Calculated properties

(110)-oriented CuCl surface, reaction Cu(dmpe)* + Cl* → Cu vacancy + CuCl(dmpe)(g) (dmpe = 1,2-bis(dimethylphosphino)ethane) at a top Cu atom (originally bonded to 3 Cl), 1.60 nm² surface cell by ωB97M-V//r2SCAN+rVV10 (remark: not checked against measurements; the whole slab distorted, so it may not be the real surface) -> desorption energy of the etch product 2.90 eV
4H-SiC, La incorporated on the C sublattice (LaC), 4H, La substituting for C(h) in an off-center geometry, charge +2, 1 unpaired electron by HSE06 (remark: from a small supercell, whose images affect the defect strongly) -> distance from La to Si (the nearest Si among the neighbors of La and of its starting site) 2.58 Å, stretching force constant between La and Si (the nearest Si among the neighbors of La and of its starting site) 10.2 eV/Å², distance from La to C (the 2 nearest C among the neighbors of La and of its starting site) 2.64 Å, stretching force constant between La and C (the 2 nearest C among the neighbors of La and of its starting site) 2.6 eV/Å², distance from La to Si (the 2nd to 3rd nearest Si among the neighbors of La and of its starting site) 2.66 Å, stretching force constant between La and Si (the 2nd to 3rd nearest Si among the neighbors of La and of its starting site) 8.8 eV/Å²
gas-phase dissociative ionization e⁻ + BMe3(thf) → BMe2(thf) + CH3⁺ + 2 e⁻, thf: tetrahydrofuran by CCSD(T)//ωB97X-D3(BJ) (remark: not checked against measurements) -> thermochemical threshold energy at 0 K 14.04 eV
amorphous In-Zn oxide (In:Zn = 1:2), Zn atom (bonded to 4 O; to 5 O without the defect; 2.43 Å from the defect) at an O vacancy with one H 2.4 Å away (charge -1; as H on metal; the missing O was bonded to 2 In and 2 Zn; the metals nearest to the vacant site are In at 1.8 Å, Zn at 2.2 Å, In at 2.4 Å, Zn at 2.4 Å and Zn at 3.5 Å) by r²SCAN (remark: not checked against measurements; a learned potential made the glass; it may ionize in a larger cell; metals trap two of the electrons, and in HSE06 such forms are almost never as stable as charge +1; without the cell's charged background, about 0.2 eV higher per unit of positive charge; with the core hole its sign may differ) -> initial-state Zn 1s binding-energy shift (relative to its element's mean in the defect-free film) 0.27 eV, initial-state Zn 1s binding-energy shift (relative to the same atom without the defect) 0.39 eV
oxygen interstitial (O_i) in amorphous In-Zn oxide with In:Zn = 2:1, site where the defect resides as a peroxide in charge state 0, first O coordinated by In (2.21, 2.27, 2.27 Å), second O by In (2.09, 2.36, 2.64 Å) by HISS (remark: a learned potential made the glass; not checked against measurements, and a related check on crystals missed; a single hole may be bound too weakly; one site in one model; includes a lasting rearrangement of the glass) -> transition level above valence band (-1/-2) 1.09 eV
ordered ZnSe₀.₂₅S₀.₇₅ [No. 215], B incorporated on the S sublattice (BS), chemically ordered alloy by r²SCAN (remark: the spin is unsure; this charge state isn't settled) -> local moment on the B atom (charge 0, in its PAW sphere) 0.28 μB, local moment on the B atom (charge -2, in its PAW sphere) 0.26 μB
o-HfO₂ [No. 29], Zr–vacancy complex (ZrHf–VO), charge +1, spin 1/2, on the O site with 3 Hf at a mean 2.10 Å, about C1 symmetry, nucleus: O with 3 Hf at 2.05 to 2.14 Å, 3.2 Å from the atom with the most spin by DD-PBE0 on HSE06 geometries (remark: the electron may be partly the host's own) -> isotropic ¹⁷O hyperfine coupling a -12.2 MHz, axial ¹⁷O hyperfine coupling b (A∥ = a + 2b) -3.84 MHz, quadrupole coupling eQVzz/h of ¹⁷O 1.30 MHz, net spin on the atom (in its Voronoi cell) 0.047 electrons
GaAs, Zn–vacancy complex (ZnGa–VAs), charge +1, spin 1/2, about Cs symmetry, nucleus: Ga with 3 As at 2.45 to 2.46 Å, with the most spin by HSE06 (remark: this charge is never the stable one) -> net spin on the atom (in its Voronoi cell) 0.405 electrons, net s spin on the atom (in its PAW sphere) 0.056 electrons, net p spin on the atom (in its PAW sphere) 0.173 electrons, net d spin on the atom (in its PAW sphere) 0.001 electrons
reaction Ru(CH2CHCHCH2)(PhEt)* → Ru(cyclo[C(CHCH3)CHCHCHCHCH])(CH2CHCHCH2)* + H* on Ru(0001) precovered with 7.5 O per nm², 1.59 nm² cell, PhEt: ethylbenzene by harmonic transition-state theory on optB88-vdW//rev-vdW-DF2 (remark: the same calculation in rev-vdW-DF2 missed its lab check on clean surfaces' barriers; may be too fast, as any rise to the separated fragments isn't counted) -> log10 of the reaction probability per collision from the gas (300 °C, if the layer doesn't block it) 0.0
RuF5 adsorbed on Al-terminated RuAl(100) precovered with 14.9 H per nm², 1.07 nm² cell by RPBE//rev-vdW-DF2 (remark: the same calculation in rev-vdW-DF2 missed its lab check on clean surfaces; the layer rearranges into a higher form than its reference, and a lower one may exist) -> adsorption energy (negative if bound) -7.74 eV
Al₂SiO₅ film on the GaN(0001) substrate, Ga atom (bonded to 1 H at 1.78 Å and 4 N at 1.97 to 2.02 Å; bonded to the added H; 4.2 Å into the GaN from the interface at the N face (000-1) of GaN) at interstitial H (charge -1; 4.9 Å into the GaN from the interface at the N face (000-1) of GaN) in a stack by HSE06 ΔSCF (remark: atoms' shifts narrowly missed their lab check; one small model of the interface) -> core-level Ga 2p binding-energy shift (relative to the mean line inside the GaN without the defect) -0.66 eV
regular Hf-O bond near the interface of HfO2/nitrided SiO2 on Si(001), 1.1 Å into the amorphous SiO2 from interface 2, the first interface of SiO2 with HfO2, total charge 0, reaction: Hf-O + HF → Hf-F + H-O by r2SCAN+rVV10 (remark: one path at one site in one model; may include a change elsewhere in the stack; not checked against measurements) -> energy of the initial state relative to the neutral site alone and HF in the gas -0.56 eV, energy of the transition state relative to the neutral site alone and HF in the gas 1.11 eV
bilayer of a-HfO₂ on top of a-Al₂O₃, Hf atom (bonded to 5 O at 2.03 to 2.76 Å; 1.8 Å from the defect's centre; 0.5 Å into the amorphous HfO2 from the interface) at an O vacancy (charge -2; 0.5 Å into the amorphous HfO2 from the interface) in a stack by PBEsol ΔSCF on HSE06 geometries (remark: atoms' shifts narrowly missed their lab check; one small model of the interface; includes a wider rearrangement of the stack; the frozen core made Hf's shifts 21% too large in test molecules) -> core-level Hf 4f binding-energy shift (relative to the same atom without the defect) -1.39 eV, initial-state part of the Hf 4f shift (relative to the same atom without the defect) -0.76 eV, final-state (screening) part of the Hf 4f shift (relative to the same atom without the defect) -0.63 eV
initially unpassivated aluminum (100) surface with iodine adsorbed to an areal density of 0.8 atoms/nm², reaction HI(g) → I(surface) + 1/2 H2(g), 1.27 nm² surface cell by RPBE//r2SCAN+rVV10 (remark: r2SCAN+rVV10 missed its lab check) -> mean reaction energy (from zero up to this coverage) -0.95 eV
SiFI₂(ads) → SiI₂(ads) + F(ads) on HfSi(210) (Si termination, b < c < a setting) by rev-vdW-DF2 (remark: not checked against measurements) -> reaction energy (each species adsorbed separately) -0.16 eV
amorphous In-Ga oxide (In:Ga = 1:2), O atom (bonded to 1 In and 2 Ga; 2.97 Å from the defect) at an O vacancy (charge 0; the missing O was bonded to 2 In and 1 Ga; nearest metals In at 1.6 Å, Ga at 1.8 Å, In at 2.7 Å, Ga at 3.0 Å and Ga at 3.3 Å) by HSE06 on r2SCAN geometries (remark: such values missed their lab check; a learned potential made the glass) -> quadrupole coupling C_Q of ¹⁷O 6.02 MHz
gas-phase ligand exchange Cu(P(CH3)3)(acac) + AlCl3 → Cu(P(CH3)3)Cl + Al(acac)Cl2, acac: acetylacetonate by PW6B95-D3(BJ)//ωB97X-D3(BJ) (remark: not checked against measurements; a lower saddle may exist) -> activation enthalpy at 298 K (from separated reactants, singlet path) -176.1 kJ/mol
diffusion of the F interstitial or interstitialcy along the Σ7 (21-30) twin boundary in WC-type TaN by GGA-PBEsol (remark: not checked against measurements) -> segregation energy from the same defect in bulk TaN (negative if bound) -4.07 eV
amorphous In-Zn oxide (In:Zn = 1:3), Zn atom (neighbours O at 1.95, 1.98 and 2.02 Å; H at 1.76 Å; nearest metal Zn at 2.90 Å; 1.76 Å from the defect) at an O vacancy holding two H (charge +2; as one H on metal and a hydroxyl; the missing O was bonded to 4 Zn; nearest metals Zn at 1.9 Å, Zn at 1.9 Å, Zn at 2.1 Å, Zn at 3.2 Å and Zn at 3.4 Å) by HSE06 on r2SCAN geometries (remark: such values missed their lab check; a learned potential made the glass) -> quadrupole coupling C_Q of ⁶⁷Zn 12.5 MHz, field-gradient asymmetry η 0.69
additional H atom in a-Ru₇₀Ta₃₀, one amorphous cell, bottleneck saddle of the minimum-barrier percolation path, Ru 1.74 Å, Ta 2.07 Å, Ta 2.15 Å, Ta 2.49 Å nearby, zero-point energy excluded by RPBE on rescaled r2SCAN geometries (remark: the same calculation in r2SCAN missed its lab check on diffusion barriers; for H in metallic glasses such barriers are mostly above the measured ones; a learned potential made the glass) -> activation energy of permeation (per atom, from H2 gas) 0.44 eV, activation energy of diffusion 0.49 eV
BAs (F-43m) with Ge replacing 1.56% of the B atoms (5.7×10²⁰ cm⁻³), periodic dopants in charge state q = 0, undoped lattice parameters from r2SCAN, w/o SOC by TASK on r2SCAN geometries (remark: not checked against measurements; the mass is rough, as the band is strongly mixed) -> band velocity relative to the undoped band's (corrected for the array's band folding, at the Fermi surface) 0.99
Al2O3 on Si(001), O atom (bonded to 2 Al at 1.69 to 1.71 Å with an angle of 121°; 3.2 Å from the defect's centre; 2.4 Å into the amorphous Al2O3 from the interface) at a Si dangling bond (backed by two Si and one O) (charge 0; spin moment 1 μB; 0.6 Å into the Si from the interface) in a stack by PBEsol ΔSCF on HSE06 geometries (remark: atoms' shifts narrowly missed their lab check; one small model of the interface; the mean of any spin-split line) -> core-level O 1s binding-energy shift (relative to the same atom without the defect) -0.12 eV
α-cristobalite SiO2(101) with 4.9 single silanols per nm², band of the Hf-N stretch of N bonded to two C and Hf (mixed with the rock of CH3 bonded to N; symmetric N-C stretch of CH3 bonded to N; 2 modes per cell) at the reacting site after the step Zr-O-H* + Hf(NMe2)4 → Zr-O-Hf(NMe2)3* + HNMe2 (earlier: ZrCl4 binds at O-H and loses Cl as HCl, then H2O replaces the grafted group's Cl with OH, releasing HCl (three times)), 1.6 nm² cell by rev-vdW-DF2 (remark: not checked against measurements; the product may have lower forms) -> infrared intensity (per cell, field normal to the surface) 9.4 km/mol
initially unpassivated gold (100) surface with sulfur adsorbed to an areal density of 8.9 atoms/nm², 1.34 nm² surface cell by r2SCAN+rVV10 (remark: a rebuilt layer, which a real surface needn't reach) -> mean Bader charge (added S bonded to 3 Au) -0.28 e, mean S-Au bond length (added S bonded to 3 Au) 2.356 Å